{"compound": "an O vacancy with 2 N in place of 2 O beside it near the interface of amorphous HfO2 on monolayer MoS2", "system": "1.1 Å into the amorphous HfO2 from interface 1", "method": "HSE06+D3(BJ)", "remark": "one site in one model; the defect moves or rebonds away from this site; a lower structure may be missing; involves a charge at which two N have bonded as N2 or its anion; includes a wider rearrangement of the stack; not checked against measurements", "passivation reaction energy (negative if exothermic) exchanging atoms with N2 molecules and O2 molecules (Fermi level at mid-gap of monolayer MoS2) [eV]": 5.75}
{"compound": "O vacancy with 2 neighboring O replaced by 2 N, near the a-SiO2/a-InGaZnO4 interface", "system": "a-SiO2 side of interface 1, d = 1.6 Å", "method": "r2SCAN", "remark": "one site in one model; includes a wider rearrangement of the stack; not checked against measurements", "passivation reaction energy (negative if exothermic) exchanging atoms with N2 molecules and O2 molecules (Fermi level at mid-gap of amorphous InGaZnO4) [eV]": 8.79}